Simulation summary

DFT-HSE06 predicts that tetragonal Ir2CdGa (No. 123) has a K0 of 205 GPa.

DFT-PBEsol gives NaLa2TaO6 (R3) a K0 of 70 GPa.

DFT-r2SCAN predicts that cubic SrTiIrGa (No. 216) has a K0 of 115 GPa.

PET-OMAD-S (machine-learned potential) gives tetragonal YPd5Si (No. 123) a K0 of 151 GPa.